Simulation summary

According to DFT (r2SCAN), Ru2CoLa8 (C2/m) has an unscreened Drude plasma energy of 2.05 eV, a lowest bare plasma energy over all polarisations of 1.74 eV, a lowest-energy plasmon of 10.56 eV, a plasmonic FOM (−Re ε/Im ε) at 633 nm of 0.26, a solar absorptance at zero transmittance of 39 % and a T_vis of a 10 nm film of 25 %. According to r2SCAN+rVV10, the 121Sb Mössbauer parameters of AuK2Rb3Sb2 (R-3m) has an isomeric shift of Sb referred to InSb of 1.10 mm/s, an eQV_zz(Sb) of -5.57 mm/s, an EFG tensor eigenvalue V_zz for Sb of 12.7 ×10²¹ V/m² and an EFG asymmetry parameter η at the Sb site of 0.00. According to DFT (r2SCAN), InRu5Hf4 (P4/mmm) has an elastic modulus c11 of 385 GPa, an elastic modulus c12 of 121 GPa, an elastic modulus c13 of 116 GPa, an elastic modulus c33 of 367 GPa, an elastic modulus c44 of 86.8 GPa and an elastic modulus c66 of 97.5 GPa. At the DFT (r2SCAN) level, Mg4In3Sn (Pmma) shows an EFG tensor eigenvalue V_zz for Sn of -7.33 ×10²¹ V/m² and an EFG asymmetry parameter η at the Sn site of 0.79. At the DFT (r2SCAN) level, EuLa2Si2 (P4/mbm) shows a ρλ product along the least favorable axis of 38.0 ×10⁻¹⁶ Ω m². At the r2SCAN + spin-orbit coupling level, Lu2CBr2 (R-3m) shows a r2SCAN+SOC band gap of 1.08 eV. According to DFT (r2SCAN), GaAu (Pnma) has an ε_2 at 0.5 eV excluding the intraband (Drude) term of 60, an ε_2 at 0.75 eV excluding the intraband (Drude) term of 47, an ε_2 at 1 eV excluding the intraband (Drude) term of 46, an ε_2 at 1.25 eV excluding the intraband (Drude) term of 43, an ε_2 at 1.5 eV excluding the intraband (Drude) term of 48 and an ε_2 at 2 eV excluding the intraband (Drude) term of 32. According to r2SCAN+rVV10, Sc5Sb4Te (Immm) has a perceptual lightness L* of 71, a CIE 1976 a* coordinate of -1, a b* coordinate in CIELAB colour space of 0.00 and a chroma in the CIE L*a*b* colour space of 1. According to DFT (r2SCAN), CuLu2RbSe3S (Cmcm) has a splitting of the top two valence bands of 0.00 eV. According to DFT (r2SCAN), Sc3Ru3GaGe2 (P-62m) has an absorption cross section per unit volume of a small sphere in water from 400 to 700 nm of 11 μm²/μm³ and an absorption cross section per unit volume of a small sphere in water from 700 to 1350 nm of 3.6 μm²/μm³. At the r2SCAN shifted to the HSE06 gap level, LiRaH3 (Pm-3m) shows a direct optical absorption onset E_onset at 10 μm⁻¹ of 4.62 eV, a direct-transition absorption coefficient α(589 nm) of 0.00 per μm and a η_max of an ideal 0.5 μm thick solar cell (direct transitions only) of 0.0 %. According to DFT (r2SCAN), Sc4RhSb (P21/m) has a calculated band gap E_g of 0.0 eV.